DFT results

Ta2Re3 (No. 166); r2SCAN; basal-plane resistivity scaling figure of merit (ρ_0λ) 8.802 10⁻¹⁶ Ω m²; ρ_0 × λ (∥ c) 10.16 10⁻¹⁶ Ω m²; Poisson's ratio (Voigt–Reuss–Hill average) 0.284; longitudinal sound velocity v_l (polycrystalline) 5.197 km s⁻¹; aggregate shear-wave velocity V_S 2.856 km s⁻¹; Debye temperature from elastic constants 376.9 K